[rigid-ion Morse (force field)] Sr2TiSnO6 (P4/mmm): V/N = 12.8 A^3/atom
[optB88-vdW] hexagonal MoSSe (P-6m2), -1.5% uniaxial strain along [11-20] (remark: doubtful): CBM effective mass = 0.55 m0
[GGA-PBE] Li2Ni3NbO8 (P63mc), -4.5% biaxial strain in the (0001) plane: magnetization M = 0.21 μB/atom
[PBE+U] rhombohedral Na2NiC2O6 (R-3): cell parameter a = 4.959 angstrom, c-axis length = 16.49 angstrom
[GGA-PBEsol] LiFeP (P4/nmm), +1.5% uniaxial strain along [001] (remark: without LO-TO splitting): ω_max(Γ) = 423 cm-1
[r²SCAN] cubic NaLaTiNbO6 (F-43m): density of electronic states g(E) within roughly 0.2 eV on either side of the Fermi level = 0.207 states/eV per atom
[PET-MAD-S 1.6 (machine-learned potential)] hexagonal CuSe (P63/mmc), started as NiAs type (remark: doubtful: it includes the strain energy of another functional's geometry): total-energy difference E − E_P63/mmc = 105.1 meV per atom
[GGA-PBE] rhombohedral NiBrI (R3m), +3% biaxial strain in the (0001) plane: magnetization M = 0.00 μB/atom
[rev-vdW-DF2] trigonal Sn4Ta4C5Ge3 (P3m1): V/N = 18.4 A^3/atom
[SCC-DFTB (tight binding)] hexagonal diamond Si, -0.75% biaxial strain in the (0001) plane: strain energy = 1.624 meV per atom, ⟨σ∥⟩ (tension positive) = -1.722 GPa
[AM05] rhombohedral Sr3LaTa3O12 (R3m): E_f = -3.19 eV per atom
[PBE+D3(BJ)] trigonal VSn4S9Se (P3m1): V/N = 21.7 A^3/atom
[r²SCAN] tetragonal Na2Mg2CS (P4mm), +1.5% biaxial strain in the (001) plane: calculated VBM–CBM gap = 1.01 eV
[r2SCAN+D3(BJ)] CdSnAs2 (R-3m): V/N = 22.4 A^3/atom
[GGA-PBEsol] monoclinic ZrGeSi2O8 (C2): calculated smallest direct gap = 4.598 eV
[GGA-PBE] monoclinic Ag2Ni3Sn2 (C2/m), +1.5% uniaxial strain along [010], other dimensions held: density of electronic states g(E) within roughly 0.2 eV on either side of the Fermi level = 0.648 states/eV per atom, strain energy = 1.378 meV per atom, σ_uniaxial (tensile > 0) = 1.704 GPa